Calculations on Ga substituting for Al at the Σ7 (321)[-111] symmetric tilt grain boundary in fcc Al (one Ga atom per 0.30 nm² of boundary, pulled along its normal at 0 K with the lateral lattice held, 52-site bicrystal 4.9 Å across at its narrowest with boundaries 14 Å apart) with r2SCAN (remark: not checked against measurements; the boundary with Ga rearranged before its highest stress; too small to tell from the scatter between runs) yield a change in the ideal tensile strength from the clean boundary's of -3.6 %.
With r2SCAN, we obtain for Th substituting for Ir at the Σ5 (210)[001] symmetric tilt grain boundary in fcc Ir (one Th atom per 0.17 nm² of boundary, pulled along its normal at 0 K with the lateral lattice held, 30-site bicrystal 3.9 Å across at its narrowest with boundaries 13 Å apart) (remark: not checked against measurements; less sure, as a step didn't converge; the clean boundary gave way in part first, so it may depend much on the loading steps) a change in the ideal tensile strength from the clean boundary's of -26.6 %.
With r2SCAN, we obtain for Ru in place of Cu at a Σ5 symmetric tilt grain boundary in FCC Cu (boundary plane (310), tilt axis [001]) (one Ru atom per 0.20 nm² of boundary, pulled along its normal at 0 K with the lateral lattice held, 40-site bicrystal 3.6 Å across at its narrowest with boundaries 12 Å apart) (remark: not checked against measurements; too small to tell from the scatter between runs) a change in the ideal tensile strength from the clean boundary's of 6.7 %.